Simulation summary

crystal  case  functional  remark  E_seg relative to the same defect in bulk TiSi2 (negative = bound) [eV]
diffusion of the Ti self-interstitial along the metastable form of the coincidence interface of C54 TiSi2(001) with N-terminated wurtzite AlN(000-1)  matched at 4:9 surface cells, rotated by 0.1°, AlN strained by 2.5% and 1.9%, with a the shortest axis and c the longest  r²SCAN  this method missed its lab check; an idealized interface; the defect's lowest form includes an antisite, and might come apart; not relaxed in its magnetic state; the clean interface may be only metastable  -3.89
diffusion of the Si vacancy along the coincidence interface of C54 TiSi2(001) with Ru(0001)  matched at 1:3 surface cells, rotated by 29.9°, Ru strained by 2% and 1.4%, with a the shortest axis and c the longest  RPBE  the same calculation in r2SCAN missed its lab check; an idealized interface  -0.51
diffusion of the Ti self-interstitial along the coherent interface of C54 TiSi2(001) with O-terminated α-quartz SiO2(0001)  0.1° twist, 1:1 matching of 2D unit cells, -2.9% and -3.4% strain on the SiO2 side, axes a, b, c in order of increasing length  r²SCAN  this method missed its lab check; an idealized interface; metastable, as the host can rebuild around the defect; not relaxed in its magnetic state  -3.07
diffusion of the Si vacancy along the coincidence interface of C54 TiSi2(001) with two sheets of graphene  matched at 1:4 surface cells, rotated by 0.1°, graphene strained by -2.8% and -3.4%, with a the shortest axis and c the longest  r2SCAN+rVV10  the same calculation in r2SCAN missed its lab check; an idealized interface  -1.98